DFT results

formula & symmetry & method & result \\
\hline
MgLa$_3$Sr$_3$Te$_8$ & R$\bar{3}$m, no. 166 & r²SCAN+rVV10 & reflectance (450 nm) 28 %; reflectance (550 nm) 23 %; reflectance (633 nm) 20 %; reflectance (650 nm) 19 % \\
GaZn$_2$Pd$_4$Zr & P4/mmm, no. 123 & r²SCAN & unscreened plasma energy of free electrons 5.30 eV; least unscreened plasma energy over polarisations 4.18 eV; lowest plasmon 12.87 eV; sunlight absorbed by an opaque piece 43 %; daylight through a 10 nm film 30 %; width of hyperbolic range 0.00 eV \\